{"formula": "tetragonal (P42/nmc) Hf0.5Zr0.5O2 with Al on 6.25% of the cation sites, Ce on 3.12% of the cation sites and compensating vacancies on 1.56% of the O sites", "case": "stress-free, one quasi-random Zr15Hf14Al2CeO63 cell", "xc": "LDA", "remark": "not checked against measurements; the tetragonal cell is distorted, and is tetragonal only on average; the cell is held, and may deform if free", "average ion-clamped dielectric constant ε∞": 5.30}
{"formula": "β-silicon nitride", "case": "substitutional Se on the N site, N site surrounded by 3 Si atoms averaging 1.74 Å away, m_tot(q = +1) = 0 μB, m_tot(q = 0) = 1 μB, q = 0 not in its ground-state configuration", "xc": "r2SCAN + one-dimensional multiphonon theory with HSE06 coupling", "remark": "one charge is never the lowest (negative U); from an extrapolated curve; near or past the s-wave limit, so it only shows fast capture; such values missed their lab check badly, and real capture can be far faster", "electron capture cross-section σn at 300 K via direct multiphonon emission, defect charge q = +1 before capture [cm²]": 1.7e-12}
{"formula": "α-quartz silica", "case": "complex formed by substitutional B on the Si site and an interstitial Na atom, defect charge 0, C1 point symmetry", "xc": "r2SCAN", "interatomic distance d_B–O from the defect B, averaged over 2 adjacent O atoms [Å]": 1.439, "total spin magnetic moment [μ_B]": 0}
{"formula": "H-covered Si(001)-2×1", "case": "band of the Si-H stretch of SiH bonded to Ge and two Si (one mode per cell) at the reacting site after the step H* + H* → H2(g) (with one atom from each of two neighbouring top atoms that aren't dimerised (SiH-H and GeH-H); each site atom also has an outer H), 2.4 nm² cell", "xc": "PBEsol", "remark": "the product may have lower forms", "harm. freq. [cm⁻¹]": 2097}